Crystal, System, Theory, Remark, Result
reaction of the SiO2 model cluster Si(OH)2F-OSi(OH)3 with HF2⁻ and NH4⁺ in water that breaks the Si–O bond, "3 further explicit waters, etchant at 1 mol/L, its parts already together, associative path", ωB97M-V/C-PCM//B3LYP-D4, this method missed its lab check, "G_rel of the reactant complex (RC) at 25 °C, with the infinitely separated reactants set to zero 3.0 kJ/mol"
O diffusion along the coincidence interface of Cu(111) with C-terminated 3C-SiC(-1-1-1), "matched at 13:9 surface cells, rotated by 13.9°, SiC strained by -1.4% and -1.4%", RPBE, the same calculation in r2SCAN missed its lab check; an idealized interface, "Q ∥ [-101] (incl. any defect formation) 1.34 eV; Q ∥ [1-21] (incl. any defect formation) 1.34 eV; minimum activation energy over directions, referenced to bulk diffusion 0.88 eV; activation energy of the triple product sδD_gb minus that of bulk diffusion (easiest direction) -0.24 eV"
α-aluminium oxide, "Mo_Al, charge +1, spin 1, about C1 symmetry, nucleus: Al with 6 O at 1.85 to 1.97 Å, 3.28 Å from the atom with the most spin", HSE06, the isotropic part lacks core polarization, isotropic component of the aluminum-27 hyperfine interaction 9.68 MHz; ²⁷Al anisotropic hyperfine constant b (A∥ = a + 2b) 0.98 MHz
"OH-covered monoclinic HfO2(-111) (2.3 terminal OH nm⁻², 2.3 bridging OH nm⁻²)", "band of the antisymmetric Mo-O stretch of O bonded to Hf and Mo (mixed with the bend of OH bonded to two Hf; the lower in wavenumber of 2 such; one mode per cell) at the reacting site after the step O-H* + O-MoO2Cl* → (O)2MoO2* + HCl (earlier: MoO2Cl2 binds at O-H and loses Cl as HCl), 1.3 nm² cell", PBEsol, "not checked against measurements; other bonds also changed, which the equation doesn't show; the product may have lower forms", IIR per cell (E ⊥ surface) 8.2 km/mol
"OH adsorbed on AlN(0001), F-terminated at θ = 3/4 with respect to top Al", "coverage 1.00 per nm², intact", r²SCAN+rVV10, the slab has an unscreened polarization field; a bond of the surface opens, E_def(surface) 4.19 eV; deformation energy of the adsorbate 0.00 eV; interaction energy between the distorted adsorbate and distorted surface -6.74 eV; nonlocal dispersion contribution to the adsorption energy -0.11 eV; change in zero-point energy upon adsorption 0.18 eV; highest harmonic vibrational frequency of the adsorbate 3715 1/cm
Ru(acac)2(CO)2 adsorbed on Ru(10-15), acac: acetylacetonate, optB88-vdW//rev-vdW-DF2, "the same calculation in rev-vdW-DF2 missed its lab check on binding energies; some starts fell apart, so it may be short-lived", Gibbs adsorption energy within the harmonic approximation at 400 °C and 10 Pa -1.15 eV
amorphous In-Ga-Zn oxide (In:Ga:Zn = 1:2:1), "O atom (bonded to 2 In, 1 Ga and 1 Zn; 2.93 Å from the defect) at interstitial H (charge +1; as a hydroxyl; nearest metals Ga at 2.5 Å, In at 2.7 Å, In at 3.0 Å, Zn at 3.0 Å and Ga at 3.1 Å)", r2SCAN, such values missed their lab check; a learned potential made the glass, NQCC C_Q for ¹⁷O -2.10 MHz; EFG asymmetry parameter η 0.63
wurtzite gallium mononitride, "Fe_Ga-V_N, net spin 5 μB at charge +3 and 4 μB at charge +2, in a metastable form at charge +3", r2SCAN, "one charge would lose its carrier to a band; such barriers missed their lab check, and real ones can be far lower", "classical activation energy for hole capture at charge +2, from the CC diagram 0.64 eV"
α-cristobalite SiO2(101) surface with 4.9 single silanol groups per nm², "band of the Si-O stretch of OH bonded to Si (one mode per cell) at the reacting site after the step O-H* + Hf(NEt2)4 → O-Hf(NEt2)3* + HNEt2, 1.6 nm² cell", PBEsol, not checked against measurements; the product may have lower forms, IIR per cell (E ⊥ surface) 31 km/mol
aqueous Si-Si bond oxidation by H2O2 with added HF in the Si(SiH3)2F-SiH3 cluster used to model silicon, "3 further explicit waters, etchant at 1 mol/L, its parts already together, multistep oxidation", ωB97M-V/SMD//B3LYP-D4, this method missed its lab check; the change with temperature is unreliable, activation free energy at 80 °C (largest rise from the reactants or any earlier minimum) 98.1 kJ/mol; log10(k_Eyring/s⁻¹) per bond at 80 °C with 1 mol/L pre-associated etchant -1.6
4H-carborundum, "N_C-N_i, on the quasi-cubic site of C, net spin 0 μB at charge +2 and 1 μB at charge +1", DD-r²SCAN, the pair isn't bound at some charges, mass-weighted lattice relaxation ΔQ between the +2 and +1 charge states 0.80 amu^½ Å; peak atomic displacement for the +2/+1 charge-state pair 0.09 angstrom
"β-Si3N4(0001) (NH2: 6.0 nm⁻², NH: 6.0 nm⁻²)", "band of the Si-C stretch of CH3 bonded to Si (mixed with the skeletal bend at Si bonded to C and three N; symmetric Si-N stretch of NH bonded to two Si; the higher in wavenumber of 2 such; one mode per cell) at the reacting site after the step N-H* + SiMe2(NMe2)2 → N-SiMe(NMe2)2* + CH4, 1.5 nm² cell", PBEsol, the product may have lower forms, average interatomic distance in the bonds that stretch 1.873 angstrom